Task: estimate the r²SCAN result for Al₂MnNi₃ (#123).
Answer: total magnetic moment per atom 0.76 μB per atom

Q: What does PW91 give for Ta2Fe3Ga (P63/mmc)?
A: The total magnetic moment per atom is 0.79 μB per atom.

Task: estimate the PBE result for MnS (#194) (remark: not the ground state).
Answer: total magnetic moment per atom 2.10 μB per atom

Q: What does RPBE give for HfMnNi₂O₆ (#146) (remark: not the ground state)?
A: The total magnetic moment per atom is 0.70 μB per atom.

Task: estimate the LAK result for Cl₂MnS₄Sc₂ (#139).
Answer: total magnetic moment per atom 0.33 μB per atom

Q: What does PBE give for BaMn9Ge4 (I4/mcm)?
A: The total magnetic moment per atom is 0.62 μB per atom.

Q: What does PBE give for As₂CeRh₂ (#129)?
A: The total magnetic moment per atom is 0.06 μB per atom.

Q: What does PBEsol give for Cu₂MnSn (#63) (-2.25% (100) biaxial strain, out-of-plane dimension fixed)?
A: The total magnetic moment per atom is 0.78 μB per atom.
In the lab, unstrained Cu2MnSn (Fm-3m) shows a saturation moment per atom of 1.02 μB (printed as average moment per Mn atom).

Q: What does PBE+U give for Cr₄MnO₈Zn (#119)?
A: The total magnetic moment per atom is 0.00 μB per atom.

Q: What does mBJ give for grattarolaite (Fe3PO7) (R3m) (-1.2% biaxial strain in the (0001) plane) (remark: not the ground state)?
A: The total magnetic moment per atom is 1.36 μB per atom.

Q: What does r²SCAN give for Fe2PtNi (Cmmm)?
A: The total magnetic moment per atom is 1.76 μB per atom.

Q: What does HSE06 give for a 2D sheet of LaNdTe₆?
A: The total magnetic moment per atom is 0.38 μB per atom.

Task: estimate the r2SCAN+rVV10 result for MnGeSSe (Pmn21).
Answer: total magnetic moment per atom 1.24 μB per atom

Task: estimate the SCAN result for BFeNi (#46) (at 16 GPa).
Answer: total magnetic moment per atom 0.87 μB per atom

Task: estimate the PBEsol result for N₄V₃Zr (#221) (in the Hf₃ZrN₄ lattice).
Answer: total magnetic moment per atom 0.57 μB per atom

Task: estimate the r²SCAN result for a sheet of VSnS4.
Answer: total magnetic moment per atom 0.17 μB per atom

Task: estimate the vdW-DF-C09 result for L12 Ni3Fe (Pm-3m).
Answer: total magnetic moment per atom 1.18 μB per atom
In the lab, it shows a saturation moment per atom of 1.22 μB (single crystal, 300 K, atomically ordered, volume magnetization).

Q: What does r²SCAN give for Co₅Ti₃ (#229)?
A: The total magnetic moment per atom is 0.61 μB per atom.

Q: What does HSE03 give for a 2D sheet of Re₃SSe₅?
A: The total magnetic moment per atom is 0.33 μB per atom.

Q: What does WC give for Co₂IrRh (#8) (uniaxial [010] strain of +2%, laterally clamped)?
A: The total magnetic moment per atom is 0.66 μB per atom.

Task: estimate the PBEsol result for As₄CsNdNi₄ (#12).
Answer: total magnetic moment per atom 0.36 μB per atom

Task: estimate the PBEsol result for CoCu₂Pt (#99).
Answer: total magnetic moment per atom 0.46 μB per atom

Task: estimate the PBEsol result for CoPb₃S₄ (#65) (in the SnPb₃S₄ lattice).
Answer: total magnetic moment per atom 0.37 μB per atom

Q: What does r²SCAN give for F₇InNa₂Ni (#74)?
A: The total magnetic moment per atom is 0.00 μB per atom.
In the lab, F7InNa2Ni (Imma) shows a saturation moment per atom of 0.00245 μB (spontaneous moment, extrapolated to 0 K, magnetisation).

Q: What does PBE give for HfMnCuP (I41/amd)?
A: The total magnetic moment per atom is 0.00 μB per atom.

Q: What does r²SCAN give for Mo₃O₁₂Rb₂V (#5)?
A: The total magnetic moment per atom is 0.06 μB per atom.

Task: estimate the PBE result for LaMnZn₂ (#123).
Answer: total magnetic moment per atom 0.80 μB per atom

Task: estimate the r²SCAN result for Cr2MnF12 (I-42d).
Answer: total magnetic moment per atom 0.47 μB per atom

Q: What does r²SCAN give for La₄Mn₃O₁₀ (#139)?
A: The total magnetic moment per atom is 0.77 μB per atom.

Task: estimate the r²SCAN result for L12 FePd₃ (+0.8% equibiaxial strain in (110)).
Answer: total magnetic moment per atom 1.10 μB per atom
When unstrained FePd3 (Cu3Au type (L1_2), Pm-3m) is measured, the saturation moment per atom is 0.975 μB.

Q: What does r²SCAN give for Ca₃Fe₂O₅ (#71)?
A: The total magnetic moment per atom is 0.00 μB per atom.

Task: estimate the PBEsol+U result for ordered MnSe₀.₅Te₀.₅ (#10) (uniaxial [001] strain of +3%, laterally clamped).
Answer: total magnetic moment per atom 0.00 μB per atom